{"compound": "beta-Si3N4", "space_group": "#176", "system": "complex of carbon at the silicon position and oxygen at the nitrogen position (C(Si)–O(N)), charge -2, spin 1/2, on the N site with 3 Si at a mean 1.74 Å, about C1 symmetry, nucleus: Si with 4 N at 1.74 to 1.76 Å, 2.92 Å from the atom with the most spin", "method": "HSE06", "remark": "the isotropic part lacks core polarization", "²⁹Si HFC A_xx (principal value of smallest magnitude) [MHz]": -30.2, "²⁹Si principal hyperfine coupling constant (intermediate in magnitude) [MHz]": -31.0, "largest-magnitude principal component of A(²⁹Si) [MHz]": -38.9}
{"compound": "diamond cubic Si", "system": "cadmium on a lattice site (Cd(Si)), charge 0, spin 1, about C3v symmetry, nucleus: Si with 4 Si at 2.33 to 2.36 Å, 4.71 Å from the atom with the most spin, mean of 3 alike", "method": "HSE06", "remark": "the ground state is unsure; the isotropic part lacks core polarization", "²⁹Si HFC A_xx (principal value of smallest magnitude) [MHz]": -1.06, "²⁹Si principal hyperfine coupling constant (intermediate in magnitude) [MHz]": -1.14, "largest-magnitude principal component of A(²⁹Si) [MHz]": -4.22}
{"compound": "alpha-quartz SiO2", "space_group": "#154", "system": "complex of carbon at the oxygen position and copper at an interstitial site (C(O)–Cu(i)), charge +1, spin 1, about C1 symmetry, nucleus: Si with 3 O at 1.61 to 1.62 Å and 1 C at 1.79 Å, 1.79 Å from the atom with the most spin", "method": "HSE06", "remark": "the ground state is unsure; the isotropic part lacks core polarization", "²⁹Si HFC A_xx (principal value of smallest magnitude) [MHz]": 19.3, "²⁹Si principal hyperfine coupling constant (intermediate in magnitude) [MHz]": 21.7, "largest-magnitude principal component of A(²⁹Si) [MHz]": 23.8}
{"compound": "4H-SiC", "system": "complex of fluorine at the carbon position and nitrogen at the carbon position (F(C)–N(C)), 4H polytype, charge -1, spin 1/2, on the hexagonal site of C and the quasi-cubic site of C, about C1 symmetry, nucleus: Si with 3 C at 1.89 to 1.94 Å, 2.97 Å from the atom with the most spin", "method": "HSE06", "remark": "the isotropic part lacks core polarization", "²⁹Si HFC A_xx (principal value of smallest magnitude) [MHz]": -260, "²⁹Si principal hyperfine coupling constant (intermediate in magnitude) [MHz]": -266, "largest-magnitude principal component of A(²⁹Si) [MHz]": -321}
{"compound": "InGaZnO4", "space_group": "P2/m", "system": "Si on Ga's site next to Zn on Ga's site, Ga and Zn ordered in rows, charge +1, spin 1/2, about C1 symmetry, nucleus: Si with 4 O at 1.64 to 1.68 Å, part of the defect, 5.18 Å from the atom with the most spin", "method": "HSE06", "remark": "the isotropic part lacks core polarization", "²⁹Si HFC A_xx (principal value of smallest magnitude) [MHz]": -0.10, "²⁹Si principal hyperfine coupling constant (intermediate in magnitude) [MHz]": 0.16, "largest-magnitude principal component of A(²⁹Si) [MHz]": 0.19}
{"compound": "zircon-type HfSiO4", "system": "hydrogen at an interstitial site (H(i)), charge 0, spin 1/2, about C2 symmetry, nucleus: Si with 4 O at 1.63 to 1.64 Å, 1.91 Å from the atom with the most spin, mean of 2 alike", "method": "HSE06", "remark": "this charge is never the stable one; the isotropic part lacks core polarization", "²⁹Si HFC A_xx (principal value of smallest magnitude) [MHz]": 23.2, "²⁹Si principal hyperfine coupling constant (intermediate in magnitude) [MHz]": 27.7, "largest-magnitude principal component of A(²⁹Si) [MHz]": 28.2}
{"compound": "orthorhombic Si2N2O", "space_group": "#36", "system": "nitrogen-on-oxygen antisite defect (N(O)), charge +1, spin 1, about Cs symmetry, nucleus: Si with 4 N at 1.69 to 1.77 Å, 1.77 Å from the atom with the most spin, mean of 2 alike", "method": "HSE06", "remark": "HSE06, which gave the structure, may spread the hole too far; the isotropic part lacks core polarization", "²⁹Si HFC A_xx (principal value of smallest magnitude) [MHz]": 21.7, "²⁹Si principal hyperfine coupling constant (intermediate in magnitude) [MHz]": 22.7, "largest-magnitude principal component of A(²⁹Si) [MHz]": 23.0}
{"compound": "zinc-blende Si0.5Ge0.5", "system": "iron at an interstitial site (Fe(i)), an ordered alloy, charge 0, spin 1, about Td symmetry, nucleus: Si with 4 Ge at 2.40 Å, 6.05 Å from the atom with the most spin, mean of 12 alike", "method": "HSE06", "remark": "the isotropic part lacks core polarization", "²⁹Si HFC A_xx (principal value of smallest magnitude) [MHz]": 0.94, "²⁹Si principal hyperfine coupling constant (intermediate in magnitude) [MHz]": 0.97, "largest-magnitude principal component of A(²⁹Si) [MHz]": 1.00}